free pair of neutral hydrogen and mercury atoms, lowest electronic state found, relative to the separate atoms by scalar-relativistic r2SCAN (remark: not checked against measurements) => V(r = 1.3 Å) 1.127 eV, V(r = 1.4 Å) 0.211 eV, V(r = 1.5 Å) -0.302 eV, V(r = 1.6 Å) -0.560 eV
free pair of neutral zinc and palladium atoms, lowest electronic state found, relative to the separate atoms by scalar-relativistic MP2 (remark: not checked against measurements) => V(r = 1.2 Å) 57.79 eV, V(r = 1.3 Å) 36.05 eV, V(r = 1.4 Å) 21.95 eV, V(r = 1.5 Å) 12.98 eV, V(r = 1.6 Å) 7.301 eV, V(r = 1.8 Å) 1.480 eV